{"formula": "hydrogenated amorphous silicon-carbon alloy (a-SiC:H) with 42 at.% H (model composition Si40C44H60)", "case": "reaction Si-Si + CH3OH → Si-OCH3 + H-Si of one molecule with one Si-Si bond, mean over 3 typical bonds", "xc": "r²SCAN on r²SCAN+rVV10 geometries", "remark": "barely checked against measurements; the glass is a bond-switching model; probably about 0.2 eV too low, to judge by coupled cluster on molecules; many such bonds gave no path", "energy of the activated complex relative to the free gas and the bare glass [eV]": 3.15, "barrier to reaction from the molecule's energetically most favourable state beside the bond [eV]": 1.64}
{"formula": "non-crystalline GeS2", "case": "reaction S-S + HCl → S-Cl + H-S of one molecule with one S-S bond, at one 2.06 Å bond picked as typical, with the attacked S bonded to 1 S and 1 Ge, and the leaving S to 1 S and 1 Ge at an angle of 94° to the bond", "xc": "PBE0-D3(BJ) on r²SCAN+rVV10 geometries", "remark": "barely checked against measurements; a learned potential made the glass; probably about 0.2 eV too low, to judge by coupled cluster on molecules", "energy of the activated complex relative to the free gas and the bare glass [eV]": 1.81, "barrier to reaction from the molecule's energetically most favourable state beside the bond [eV]": 2.18}
{"formula": "amorphous organosilica (SiCOH) with a quarter of its siloxane linkages replaced by Si-CH2-Si (represented by Si32C16O48H32)", "case": "reaction Si-C + CH3OH → Si-OCH3 + H-C of one molecule with one Si-C bond, lowest found in a search over such bonds", "xc": "PBE0-D3(BJ) on r²SCAN+rVV10 geometries", "remark": "barely checked against measurements; the glass is a bond-switching model; probably about 0.2 eV too low, to judge by coupled cluster on molecules", "energy of the activated complex relative to the free gas and the bare glass [eV]": 1.34}
{"formula": "non-crystalline SiOₓ of composition x = 1.75 (Si40O70 cell)", "case": "reaction Si-O + HCl → Si-Cl + H-O of one molecule with one Si-O bond, at one 1.62 Å bond picked as typical, with the attacked Si bonded to 3 O and 1 Si, and the leaving O to 2 Si at an angle of 156° to the bond", "xc": "PBE0-D3(BJ) on r²SCAN+rVV10 geometries", "remark": "barely checked against measurements; the glass is a bond-switching model; probably about 0.2 eV too low, to judge by coupled cluster on molecules", "energy of the activated complex relative to the free gas and the bare glass [eV]": 2.17, "barrier to reaction from the molecule's energetically most favourable state beside the bond [eV]": 1.27}
{"formula": "non-crystalline Y2Si2O7", "case": "reaction Si-O + NH3 → Si-NH2 + H-O of one molecule with one Si-O bond, at one 1.67 Å bond picked as typical, with the attacked Si bonded to 4 O, and the leaving O to 2 Si at an angle of 123° to the bond", "xc": "r²SCAN+rVV10", "remark": "barely checked against measurements; a learned potential made the glass; other bonds change too; probably about 0.2 eV too low, to judge by coupled cluster on molecules; the search is unsure in glasses with a metal", "energy of the activated complex relative to the free gas and the bare glass [eV]": 2.65}
{"formula": "non-crystalline As2Se3", "case": "reaction As-Se + H2 → As-H + H-Se of one molecule with one As-Se bond, at one 2.67 Å bond picked for a low transition state, with the attacked As bonded to 3 Se, and the leaving Se to 2 As at an angle of 108° to the bond", "xc": "r²SCAN+rVV10", "remark": "barely checked against measurements; a learned potential made the glass; probably about 0.2 eV too low, to judge by coupled cluster on molecules", "energy of the activated complex relative to the free gas and the bare glass [eV]": 1.19, "barrier to reaction from the molecule's energetically most favourable state beside the bond [eV]": 0.89}
{"formula": "a-Si2N2O (1.7 NH2 nm⁻², 3.4 OH nm⁻², 3.4 NH nm⁻²)", "case": "etch step (*NH)2(*O)Si(OH) + HCl(g) → (*NH)2(*O)SiCl + H2O(g) (HCl replacing OH), at the Si that starts bonded to O at 1.62, O at 1.66, N at 1.70 and N at 1.73 Å, whose 1.62 Å bond breaks, 1.18 nm² cell", "xc": "RPBE//r²SCAN+rVV10", "remark": "r2SCAN+rVV10 missed its lab check on barriers; its edge-sharing tetrahedra may be unusually reactive; one patch of a glass that a learned potential made; one site of one small amorphous model; the surface is metastable, as it has a lower form", "transition state energy E_TS referenced to the free reactants [eV]": 1.36, "reverse activation energy relative to the adsorbed products [eV]": 1.26}
{"formula": "non-crystalline TiSi2O6", "case": "reaction Ti-O + NH3 → Ti-NH2 + H-O of one molecule with one Ti-O bond, at one 1.82 Å bond picked for a low transition state, with the attacked Ti bonded to 4 O, and the leaving O to 2 Ti at an angle of 131° to the bond", "xc": "rev-vdW-DF2 on r²SCAN+rVV10 geometries", "remark": "barely checked against measurements; a learned potential made the glass; other bonds change too; probably about 0.2 eV too low, to judge by coupled cluster on molecules; the search is unsure in glasses with a metal; a higher saddle may lie on the way", "energy of the activated complex relative to the free gas and the bare glass [eV]": 0.10, "barrier to reaction from the molecule's energetically most favourable state beside the bond [eV]": 0.96}
{"formula": "amorphous Si4O5N2", "case": "reaction Si-N + HCl → Si-Cl + H-N of one molecule with one Si-N bond, at one 1.75 Å bond picked for a low transition state, with the attacked Si bonded to 2 O and 2 N, and the leaving N to 3 Si at angles of 115° and 129° to the bond", "xc": "PBE0-D3(BJ) on r²SCAN+rVV10 geometries", "remark": "barely checked against measurements; a learned potential made the glass; probably about 0.2 eV too low, to judge by coupled cluster on molecules; the attacked bond doesn't fully break", "energy of the activated complex relative to the free gas and the bare glass [eV]": 0.09, "barrier to reaction from the molecule's energetically most favourable state beside the bond [eV]": 0.55}
{"formula": "α-cristobalite SiO2(101) with 4.9 single silanols per nm²", "case": "reaction O-Co(C5H5)* + H2 → O-CoH* + CpH (co-reactant's ligand exchange; following O-H* + CoCp2 → O-Co(C5H5)* + CpH; the grafted Co is bonded to one O and one OH of the surface), 1.63 nm² cell", "xc": "RPBE//r²SCAN+rVV10", "remark": "r2SCAN+rVV10 missed its lab check on barriers; a spin crossing wasn't calculated; its electronic state is in doubt; the reference surface isn't in its lowest form", "relative energy of the transition state (zero = separated reactants) [eV]": 0.43}
{"formula": "non-crystalline InGaZnO4", "case": "reaction In-O + NH3 → In-NH2 + H-O of one molecule with one In-O bond, at one 2.12 Å bond picked for a low transition state, with the attacked In bonded to 6 O, and the leaving O to 1 Zn and 2 In at angles of 116° and 138° to the bond", "xc": "rev-vdW-DF2 on r²SCAN+rVV10 geometries", "remark": "barely checked against measurements; a learned potential made the glass; other bonds change too; probably about 0.2 eV too low, to judge by coupled cluster on molecules; the search is unsure in glasses with a metal", "energy of the activated complex relative to the free gas and the bare glass [eV]": 1.10}
{"formula": "non-crystalline GeSe", "case": "reaction Ge-Se + HF → Ge-F + H-Se of one molecule with one Ge-Se bond, mean over 3 typical bonds", "xc": "r²SCAN+rVV10", "remark": "barely checked against measurements; a learned potential made the glass; probably about 0.2 eV too low, to judge by coupled cluster on molecules; many such bonds gave no path; at some sites the attacked bond doesn't fully break", "energy of the activated complex relative to the free gas and the bare glass [eV]": 1.07, "barrier to reaction from the molecule's energetically most favourable state beside the bond [eV]": 1.19}
{"formula": "amorphous SrTiO3", "case": "reaction Sr-O + NH3 → Sr-NH2 + H-O of one molecule with one Sr-O bond, at one 2.61 Å bond picked for a low product, with the attacked Sr bonded to 8 O, and the leaving O to 1 Ti and 3 Sr at angles of 87°, 104° and 159° to the bond", "xc": "r²SCAN on r²SCAN+rVV10 geometries", "remark": "barely checked against measurements; a learned potential made the glass; other bonds change too; probably about 0.2 eV too low, to judge by coupled cluster on molecules; the search is unsure in glasses with a metal; the attacked bond doesn't fully break", "energy of the activated complex relative to the free gas and the bare glass [eV]": 0.73, "barrier to reaction from the molecule's energetically most favourable state beside the bond [eV]": 0.26}
{"formula": "amorphous Si46N32C26H28 (SiCN:H, [H] = 21 at.%)", "case": "reaction Si-N + H2 → Si-H + H-N of one molecule with one Si-N bond, at one 1.84 Å bond picked for a low product, with the attacked Si bonded to 1 N and 3 C, and the leaving N to 3 Si at angles of 84° and 132° to the bond", "xc": "r²SCAN+rVV10", "remark": "barely checked against measurements; the glass is a bond-switching model; this glass's gap and easiest reactions may be those of defects; probably about 0.2 eV too low, to judge by coupled cluster on molecules", "energy of the activated complex relative to the free gas and the bare glass [eV]": 1.26, "barrier to reaction from the molecule's energetically most favourable state beside the bond [eV]": 1.33}
{"formula": "β-Si3N4(0001) surface with 6.0 NH2 groups and 6.0 NH groups per nm²", "case": "etch step (*N)2(*NH)SiCl + HCl(g) + H2O(g) → (*N)(*NH)SiCl2 + *NH + H2O(g) (HCl breaking the Si-N back bond (to *N), with H2O as the proton's relay), 1.50 nm² cell", "xc": "HSE06-D3(BJ)//r²SCAN+rVV10 with a ωB97M-V cluster correction", "remark": "r2SCAN+rVV10 missed its lab check on barriers; a higher saddle may lie on the way", "transition state energy E_TS referenced to the free reactants [eV]": 1.56, "energy barrier for the reverse reaction, starting from an intermediate [eV]": 0.39}
{"formula": "non-crystalline Na2Si2O5", "case": "reaction Na-O + NH3 → Na-NH2 + H-O of one molecule with one Na-O bond, at one 2.24 Å bond picked as typical, with the attacked Na bonded to 5 O, and the leaving O to 1 Si and 3 Na at angles of 86°, 116° and 120° to the bond", "xc": "r²SCAN on r²SCAN+rVV10 geometries", "remark": "barely checked against measurements; a learned potential made the glass; other bonds change too; probably about 0.2 eV too low, to judge by coupled cluster on molecules; the search is unsure in glasses with a metal; the attacked bond doesn't fully break; includes a lasting rearrangement of the glass; a higher saddle may lie on the way", "energy of the activated complex relative to the free gas and the bare glass [eV]": 1.91}
{"formula": "amorphous CaMgSi2O6", "case": "reaction Mg-O + NH3 → Mg-NH2 + H-O of one molecule with one Mg-O bond, at one 1.99 Å bond picked as typical, with the attacked Mg bonded to 5 O, and the leaving O to 1 Si, 1 Mg and 1 Ca at angles of 101° and 114° to the bond", "xc": "rev-vdW-DF2 on r²SCAN+rVV10 geometries", "remark": "barely checked against measurements; a learned potential made the glass; other bonds change too; probably about 0.2 eV too low, to judge by coupled cluster on molecules; the search is unsure in glasses with a metal; the product is barely a minimum", "energy of the activated complex relative to the free gas and the bare glass [eV]": 2.01}
{"formula": "non-crystalline MgSiO3", "case": "reaction Mg-O + NH3 → Mg-NH2 + H-O of one molecule with one Mg-O bond, at one 1.91 Å bond picked for a low transition state, with the attacked Mg bonded to 5 O, and the leaving O to 1 Si and 2 Mg at angles of 88° and 170° to the bond", "xc": "PBE0-D3(BJ) on r²SCAN+rVV10 geometries", "remark": "barely checked against measurements; a learned potential made the glass; other bonds change too; probably about 0.2 eV too low, to judge by coupled cluster on molecules; the search is unsure in glasses with a metal; the attacked bond doesn't fully break", "energy of the activated complex relative to the free gas and the bare glass [eV]": -0.02}
{"formula": "hydroxylated anatase TiO2(001) with 4.7 terminal OH/nm²", "case": "reaction O-H* + TiBr4 → O-TiBr3* + HBr (first ligand exchange), 1.28 nm² cell", "xc": "r²SCAN+rVV10", "remark": "this method missed its lab check on barriers; a lower path may exist", "relative energy of the transition state (zero = separated reactants) [eV]": -0.12, "reverse reaction barrier measured from an intermediate [eV]": 0.30}
{"formula": "non-crystalline Ta2O5", "case": "reaction Ta-O + HBr → Ta-Br + H-O of one molecule with one Ta-O bond, at one 1.9 Å bond picked for a low transition state and for a low product, with the attacked Ta bonded to 5 O, and the leaving O to 2 Ta at an angle of 147° to the bond", "xc": "rev-vdW-DF2 on r²SCAN+rVV10 geometries", "remark": "barely checked against measurements; a learned potential made the glass; probably about 0.2 eV too low, to judge by coupled cluster on molecules; the search is unsure in glasses with a metal; the attacked bond doesn't fully break", "energy of the activated complex relative to the free gas and the bare glass [eV]": 0.74, "barrier to reaction from the molecule's energetically most favourable state beside the bond [eV]": 0.23}
{"formula": "non-crystalline GeSe2", "case": "reaction Se-Se + H2 → Se-H + H-Se of one molecule with one Se-Se bond, mean over 2 typical bonds", "xc": "rev-vdW-DF2 on r²SCAN+rVV10 geometries", "remark": "barely checked against measurements; a learned potential made the glass; probably about 0.2 eV too low, to judge by coupled cluster on molecules", "energy of the activated complex relative to the free gas and the bare glass [eV]": 1.51, "barrier to reaction from the molecule's energetically most favourable state beside the bond [eV]": 1.49}